Calculations on zirconium(IV) fluoride in P21/c, monoclinic with r²SCAN yield a m*_DOS (electrons) of 3.0 m0, a 300 K effective density of conduction-band states NC of 1.3e+20 per cm³, an energy separation to the next conduction band of 0.03 eV, an effective mass of holes of 12 m0, a hole DOS mass mdh of 26 m0 and a 300 K effective density of valence-band states NV of 3.4e+21 per cm³. Calculations on Cs2Ag2PaTe4 in C2/m with r2SCAN+rVV10 yield a m*_DOS (electrons) of 5.3 m0, a 300 K effective density of conduction-band states NC of 3.1e+20 per cm³, a gap to the next-higher conduction band in the same spin channel of 0.08 eV, a hole DOS mass mdh of 20 m0, a 300 K effective density of valence-band states NV of 2.3e+21 per cm³ and an energy separation to the next valence band of the same spin of 0.32 eV. Calculations on TlSrIO6 in P312 with r²SCAN yield a m*_DOS (electrons) of 0.45 m0, a 300 K effective density of conduction-band states NC of 7.7e+18 per cm³, an energy separation to the next conduction band of 2.47 eV, an effective mass of holes of 10 m0, a hole DOS mass mdh of 16 m0 and a 300 K effective density of valence-band states NV of 1.7e+21 per cm³. Calculations on K2FePt2O6 in C2/m, monoclinic with r2SCAN+U yield a m*_DOS (electrons) of 3.4 m0, a 300 K effective density of conduction-band states NC of 1.6e+20 per cm³, a gap to the next-higher conduction band in the same spin channel of 0.06 eV, a hole DOS mass mdh of 23 m0, a 300 K effective density of valence-band states NV of 2.7e+21 per cm³ and an energy separation to the next valence band of the same spin of 0.79 eV. Calculations on Na3LiTc2O6 in C2/m, monoclinic with r²SCAN yield a m*_DOS (electrons) of 11 m0, a 300 K effective density of conduction-band states NC of 9.7e+20 per cm³, a gap to the next-higher conduction band in the same spin channel of 0.04 eV, an effective mass of holes of 8.8 m0, a hole DOS mass mdh of 9.6 m0 and a 300 K effective density of valence-band states NV of 7.5e+20 per cm³. With r2SCAN+rVV10, we obtain for ZrP2Se6 in R3, rhombohedral a m*_DOS (electrons) of 5.0 m0, a 300 K effective density of conduction-band states NC of 2.8e+20 per cm³, an energy separation to the next conduction band of 0.29 eV, an effective mass of holes of 1.7 m0, a hole DOS mass mdh of 5.4 m0 and a 300 K effective density of valence-band states NV of 3.1e+20 per cm³. Calculations on BiNiPuO6 in P-31c, trigonal with r2SCAN+U yield a m*_DOS (electrons) of 2.7 m0, a 300 K effective density of conduction-band states NC of 1.1e+20 per cm³, a gap to the next-higher conduction band in the same spin channel of 0.11 eV, an effective mass of holes of 2.3 m0, a hole DOS mass mdh of 4.4 m0 and a 300 K effective density of valence-band states NV of 2.3e+20 per cm³. Calculations on Gd6BCl12 in R-3, rhombohedral with r2SCAN+rVV10 yield a m*_DOS (electrons) of 2.6 m0, a 300 K effective density of conduction-band states NC of 1.1e+20 per cm³, a gap to the next-higher conduction band in the same spin channel of 0.00 eV, an energy of the opposite-spin conduction band minimum above the CBM of 0.38 eV, an effective mass of holes of 1.9 m0 and a hole DOS mass mdh of 1.2 m0. Calculations on Ti3TeCl7 in P3m1, trigonal with r2SCAN+U+rVV10 yield a m*_DOS (electrons) of 5.9 m0, a 300 K effective density of conduction-band states NC of 3.6e+20 per cm³, a gap to the next-higher conduction band in the same spin channel of 0.00 eV, an energy of the opposite-spin conduction band minimum above the CBM of 0.50 eV, an effective mass of holes of 4.0 m0 and a hole DOS mass mdh of 3.4 m0. Calculations on C6H8CoO4 in C2/c, monoclinic with r2SCAN+rVV10 yield a m*_DOS (electrons) of 17 m0, a 300 K effective density of conduction-band states NC of 1.7e+21 per cm³, a gap to the next-higher conduction band in the same spin channel of 0.00 eV, an energy of the opposite-spin conduction band minimum above the CBM of 2.02 eV, an effective mass of holes of 5.6 m0 and a hole DOS mass mdh of 5.3 m0. With r2SCAN+U, we obtain for PbInMoF6 in P-31c, trigonal a m*_DOS (electrons) of 1.7 m0, a 300 K effective density of conduction-band states NC of 5.5e+19 per cm³, a gap to the next-higher conduction band in the same spin channel of 0.00 eV, an energy of the opposite-spin conduction band minimum above the CBM of 0.14 eV, an effective mass of holes of 5.0 m0 and a hole DOS mass mdh of 5.7 m0. With r2SCAN+U, we obtain for U2NpO6 in P-3m1, trigonal a m*_DOS (electrons) of 4.5 m0, a 300 K effective density of conduction-band states NC of 2.4e+20 per cm³, a gap to the next-higher conduction band in the same spin channel of 0.08 eV, an energy of the opposite-spin conduction band minimum above the CBM of 0.91 eV, an effective mass of holes of 5.2 m0 and a hole DOS mass mdh of 3.2 m0. Calculations on ZrSnF6 in Fm-3m with r²SCAN yield a m*_DOS (electrons) of 3.7 m0, a 300 K effective density of conduction-band states NC of 1.8e+20 per cm³, an energy separation to the next conduction band of 0.18 eV, an effective mass of holes of 0.83 m0, a hole DOS mass mdh of 2.0 m0 and a 300 K effective density of valence-band states NV of 7.1e+19 per cm³. Calculations on Rb2MoBr2F4 in I4/mmm with r2SCAN+U+rVV10 yield a m*_DOS (electrons) of 14 m0, a 300 K effective density of conduction-band states NC of 1.3e+21 per cm³, a gap to the next-higher conduction band in the same spin channel of 1.41 eV, an energy of the opposite-spin conduction band minimum above the CBM of 1.05 eV, an effective mass of holes of 6.1 m0 and a hole DOS mass mdh of 6.2 m0. Calculations on Rb2CeScSe4 in P2/m with r2SCAN+rVV10 yield a m*_DOS (electrons) of 0.88 m0, a 300 K effective density of conduction-band states NC of 2.1e+19 per cm³, a gap to the next-higher conduction band in the same spin channel of 0.07 eV, an energy of the opposite-spin conduction band minimum above the CBM of 0.05 eV, a hole DOS mass mdh of 14 m0 and a 300 K effective density of valence-band states NV of 1.4e+21 per cm³. Calculations on Ag2TeSeS2 in Cmc21, orthorhombic with r2SCAN+rVV10 yield a m*_DOS (electrons) of 2.1 m0, a 300 K effective density of conduction-band states NC of 7.4e+19 per cm³, an energy separation to the next conduction band of 0.00 eV, an effective mass of holes of 1.1 m0, a hole DOS mass mdh of 1.8 m0 and a 300 K effective density of valence-band states NV of 6.1e+19 per cm³. With r2SCAN+rVV10, we obtain for Rb3TaPoSe3 in R3m, rhombohedral a m*_DOS (electrons) of 2.3 m0, a 300 K effective density of conduction-band states NC of 8.5e+19 per cm³, an energy separation to the next conduction band of 0.00 eV, an effective mass of holes of 2.4 m0, a hole DOS mass mdh of 4.7 m0 and a 300 K effective density of valence-band states NV of 2.5e+20 per cm³. With r²SCAN, we obtain for LaZn3As3 in P63/mmc, hexagonal a m*_DOS (electrons) of 1.2 m0, a 300 K effective density of conduction-band states NC of 3.2e+19 per cm³, an energy separation to the next conduction band of 0.04 eV, an effective mass of holes of 0.49 m0, a hole DOS mass mdh of 0.82 m0 and a 300 K effective density of valence-band states NV of 1.9e+19 per cm³. Calculations on K2Li2IrO4 in C2/m, monoclinic with r²SCAN yield a m*_DOS (electrons) of 3.1 m0, a 300 K effective density of conduction-band states NC of 1.4e+20 per cm³, a gap to the next-higher conduction band in the same spin channel of 2.23 eV, an energy of the opposite-spin conduction band minimum above the CBM of 1.83 eV, an effective mass of holes of 2.6 m0 and a hole DOS mass mdh of 3.7 m0. Calculations on La3AuGeS7 in P63 with r²SCAN yield a m*_DOS (electrons) of 1.7 m0, a 300 K effective density of conduction-band states NC of 5.8e+19 per cm³, an energy separation to the next conduction band of 0.28 eV, an effective mass of holes of 1.1 m0, a hole DOS mass mdh of 4.5 m0 and a 300 K effective density of valence-band states NV of 2.4e+20 per cm³. With r2SCAN+rVV10, we obtain for TlAcSe2 in R-3m, rhombohedral a m*_DOS (electrons) of 2.5 m0, a 300 K effective density of conduction-band states NC of 9.9e+19 per cm³, an energy separation to the next conduction band of 0.48 eV, an effective mass of holes of 0.37 m0, a hole DOS mass mdh of 0.36 m0 and a 300 K effective density of valence-band states NV of 5.4e+18 per cm³. With r2SCAN+rVV10, we obtain for C20H24N4O6 in P-1, triclinic a m*_DOS (electrons) of 11 m0, a 300 K effective density of conduction-band states NC of 8.6e+20 per cm³, an energy separation to the next conduction band of 0.56 eV, an effective mass of holes of 13 m0, a hole DOS mass mdh of 12 m0 and a 300 K effective density of valence-band states NV of 1.1e+21 per cm³. Calculations on C10H12AgAsF6N4 in C2/c, monoclinic with r2SCAN+rVV10 yield a m*_DOS (electrons) of 4.1 m0, a 300 K effective density of conduction-band states NC of 2.1e+20 per cm³, an energy separation to the next conduction band of 0.05 eV, an effective mass of holes of 5.4 m0, a hole DOS mass mdh of 8.2 m0 and a 300 K effective density of valence-band states NV of 5.9e+20 per cm³. Calculations on Cs3AgF5 in P4/mbm, tetragonal with r²SCAN yield a m*_DOS (electrons) of 29 m0, a 300 K effective density of conduction-band states NC of 3.8e+21 per cm³, a gap to the next-higher conduction band in the same spin channel of 0.00 eV, an energy of the opposite-spin conduction band minimum above the CBM of 2.90 eV, a hole DOS mass mdh of 22 m0 and a 300 K effective density of valence-band states NV of 2.6e+21 per cm³. Calculations on La2WO6 in C2/c, monoclinic with r²SCAN yield a m*_DOS (electrons) of 6.3 m0, a 300 K effective density of conduction-band states NC of 4e+20 per cm³, an energy separation to the next conduction band of 0.00 eV, an effective mass of holes of 3.4 m0, a hole DOS mass mdh of 5.7 m0 and a 300 K effective density of valence-band states NV of 3.4e+20 per cm³. With r2SCAN+U, we obtain for RaLa2Fe2O7 in I4/mmm, tetragonal a m*_DOS (electrons) of 29 m0, a 300 K effective density of conduction-band states NC of 3.9e+21 per cm³, a gap to the next-higher conduction band in the same spin channel of 0.00 eV, an effective mass of holes of 1.2 m0, a hole DOS mass mdh of 2.8 m0 and a 300 K effective density of valence-band states NV of 1.2e+20 per cm³. With r²SCAN, we obtain for AgAlSiS4 in I-4, tetragonal a m*_DOS (electrons) of 0.61 m0, a 300 K effective density of conduction-band states NC of 1.2e+19 per cm³, an energy separation to the next conduction band of 0.01 eV, an effective mass of holes of 2.3 m0, a hole DOS mass mdh of 6.4 m0 and a 300 K effective density of valence-band states NV of 4e+20 per cm³. With r²SCAN, we obtain for ErBiO4 in C2/c, monoclinic a m*_DOS (electrons) of 0.34 m0, a 300 K effective density of conduction-band states NC of 4.9e+18 per cm³, an energy separation to the next conduction band of 1.41 eV, an effective mass of holes of 3.5 m0, a hole DOS mass mdh of 3.4 m0 and a 300 K effective density of valence-band states NV of 1.6e+20 per cm³. With r²SCAN, we obtain for apatite-type Pb5(AsO4)3Cl a m*_DOS (electrons) of 1.3 m0, a 300 K effective density of conduction-band states NC of 3.6e+19 per cm³, an energy separation to the next conduction band of 0.00 eV, an effective mass of holes of 1.7 m0, a hole DOS mass mdh of 2.5 m0 and a 300 K effective density of valence-band states NV of 1e+20 per cm³. With r²SCAN, we obtain for SrRuF5 in C2/c, monoclinic a m*_DOS (electrons) of 20 m0, a 300 K effective density of conduction-band states NC of 2.2e+21 per cm³, a gap to the next-higher conduction band in the same spin channel of 0.46 eV, an effective mass of holes of 6.8 m0, a hole DOS mass mdh of 15 m0 and a 300 K effective density of valence-band states NV of 1.5e+21 per cm³. Calculations on YBiO3 in C2/c, monoclinic with r²SCAN yield a m*_DOS (electrons) of 0.70 m0, a 300 K effective density of conduction-band states NC of 1.5e+19 per cm³, an energy separation to the next conduction band of 0.48 eV, an effective mass of holes of 5.6 m0, a hole DOS mass mdh of 11 m0 and a 300 K effective density of valence-band states NV of 8.8e+20 per cm³. With r²SCAN, we obtain for SrGa4O7 in Pmn21, orthorhombic a m*_DOS (electrons) of 0.36 m0, a 300 K effective density of conduction-band states NC of 5.4e+18 per cm³, an energy separation to the next conduction band of 1.03 eV, an effective mass of holes of 5.6 m0, a hole DOS mass mdh of 11 m0 and a 300 K effective density of valence-band states NV of 9.6e+20 per cm³.